DFT results

We ran GFN1-xTB (tight binding) on Ga$_{\mathrm{Si}}$ (site 4 of 7) in trigonal SnSi$_7$C$_4$Ge$_4$ (P3m1) (4.76% Ga-doped) and found that its density of states within about 0.4 eV of the Fermi level is 0.097 states/eV per atom.
When trigonal In$_2$AlAs$_3$ (P3m1) is calculated with revPBE (remark: doubtful: the gap is so narrow that the bands may be crossed or inverted), the theoretical band gap is 0.1 eV.
We ran SevenNet-l3i5 (machine-learned potential) on Cl$_{\mathrm{O}}$ in rutile-type iridium dioxide (sublattice concentration 1/16) and found that its substitution energy is 2.2 eV.
We ran DFT (LDA) on a nanosheet of trigonal ordered Hf$_{0.25}$Zr$_{0.75}$S$_2$ (P$\bar{3}$m1) (1-layer) and found that its theoretical smallest direct gap is 0.972 eV.
We ran DFT-PBE on rhombohedral indium sesquioxide(0001) surface (t$_{film}$ = 7.3 Å) and found that its electron affinity is 5.0 eV. As measured, In2O3 (Ia-3) has an electron affinity of 4.5 eV.
We ran DFT (LDA) on a nanosheet of MnPtSeS$_3$ and found that its largest spin moment on one atom is 2.852 μB.
When a nanosheet of monoclinic WMoS$_2$Te$_2$ (Pm) (1-layer) is calculated with DFT (LDA), the work function is 5.1 eV.
We ran r²SCAN+D3(BJ) on a nanosheet of hexagonal bismuth telluride iodide (P6$_3$mc) (1-layer) and found that its mean distance to the nearest neighbour is 3.118 Å, its height between the outermost atoms is 3.785 Å and its lattice constant a is 4.365 Å.
When neutral V$_{\mathrm{Hf}}$ in hexagonal hafnium mononitride (P6$_3$/mmc) (Hf-rich environment, 36 atoms per supercell) is calculated with rev-vdW-DF2 (remark: doubtful: it includes the strain energy of another functional's geometry), the formation energy is 3.8 eV.
When the (001) surface of InTe (Fm-3m) (12.6 Å film) is calculated with rVV10, the density of states within about 0.2 eV of the Fermi level is 0.456 states/eV per atom.
When rhombohedral ordered GaAs$_{0.8}$Sb$_{0.2}$(11$\bar{2}$0) surface (R3m) (t$_{film}$ = 6.1 Å) is calculated with MACE-MPA-0 (machine-learned potential), the surface energy is 0.5 J/m².
We ran DFT-PBEsol on monoclinic tantalum diarsenide (C2/m) and found that its formation energy is -0.5 eV per atom.
When wurtzite aluminium arsenide is calculated with GFN1-xTB (tight binding), the shear modulus (Hill average) is 27.53 GPa, the Young's modulus (Hill average) is 72.69 GPa, the elastic constant C11 is 106.5 GPa, the elastic constant C12 is 54.29 GPa, the elastic constant C13 is 37.78 GPa and the elastic constant C33 is 134.4 GPa. Experiment gives AlAs (F-43m) a shear modulus of 44 GPa and a Young's modulus of 116 GPa.
We ran r²SCAN+D3(BJ) on Mo2S3Te (Cm) and found that its hole mass (harmonic mean over directions) is 0.943 m_e.
We ran DFT-HSE06 on monoclinic ordered CdS$_{0.25}$Se$_{0.75}$(010) surface (Cm) (t$_{film}$ = 10.6 Å) and found that its electron affinity is 4.0 eV.
When orthorhombic Hf$_2$SnSiO$_8$ (Pmm2) is calculated with DFT-PBE, the volume is 26 Å³ per atom.